Simulation summary

Crystal  Space group  Functional  Remark  Energy relative to the Imma order [meV/atom]
Cs2Rb2TeSe  P21/m  DFT-HSE06  doubtful: it includes the strain energy of another functional's geometry  1.146